First-principles data

According to PBE+D3(BJ), As3 In7 P4 in Cm (remark: doubtful: it includes the strain energy of another functional's geometry) has a ΔHf of -0.18 eV/atom. At the vdW-DF-cx level, As1 Bi1 Pd2 in P6̄m2 shows a ΔHf of -0.24 eV/atom. At the PBEsol level, Al4 Ga1 In1 N6 in Cm shows a ΔHf of -1.08 eV/atom. According to vdW-DF2, Ge2BiSb3Te8 in Cm has a ΔHf of -0.14 eV/atom. At the LDA level, PbMgSe2 in P3m1 shows a ΔHf of -0.66 eV/atom. At the PBE level, scandium orthoarsenate in I4̄ shows a ΔHf of -2.18 eV/atom. According to PBE, Ni1 V2 in Fm3̄m has a ΔHf of 0.46 eV/atom. At the MACE-MPA-0 (machine-learned potential) level, Cd1 Se2 Te5 Zn6 in R3m shows a ΔHf of -0.53 eV/atom. According to PBE, Ta1 Zr1 in Cmmm (remark: doubtful: it includes the strain energy of another functional's geometry) has a ΔHf of 0.19 eV/atom. At the PBE+D3(BJ) level, Sb8 Se9 Te3 in Pm shows a ΔHf of -0.21 eV/atom. According to LDA, Ca2 O6 Sc1 Ta1 in Pmm2 has a ΔHf of -3.58 eV/atom. According to PBEsol, La1 N8 O6 Si6 Y3 in Cm has a ΔHf of -2.23 eV/atom. According to PBEsol, Au1 In1 O1 in P4̄2m has a ΔHf of -0.15 eV/atom. According to PBEsol, La1 Na1 O6 Zr2 in P4/mmm has a ΔHf of -3.25 eV/atom. According to PBEsol, tantalum(IV) carbide in R3m has a ΔHf of 0.30 eV/atom. Experimentally, TaC (Fm-3m) has a formation enthalpy of -142 kJ/mol (298 K). At the PBEsol level, 2H-SiGe shows a ΔHf of 0.04 eV/atom. According to PBE+D3(BJ), B3 In1 N2 P2 in Imm2 has a ΔHf of 0.10 eV/atom. At the PBEsol level, InGaAlSb3 in Imm2 shows a ΔHf of -0.09 eV/atom. According to PW91, Cd1 Cr1 S1 Se1 in R3m (remark: doubtful: it includes the strain energy of another functional's geometry) has a ΔHf of -0.37 eV/atom. According to MACE-MPA-0 (machine-learned potential), Ti3PtPd2Ge3 in Amm2 has a ΔHf of -0.71 eV/atom. At the PBEsol level, Al1 B2 N3 in I4̄m2 shows a ΔHf of -1.10 eV/atom. At the LDA level, Ge2 S5 Sb1 Sc1 in P3m1 (remark: doubtful: it includes the strain energy of another functional's geometry) shows a ΔHf of -0.80 eV/atom. At the PBE+D3(BJ) level, Pt1 Se4 Ti1 in P2/m shows a ΔHf of -0.66 eV/atom. At the PBE level, Hf2 O9 Pb3 Ti1 in P4/mmm shows a ΔHf of -2.46 eV/atom.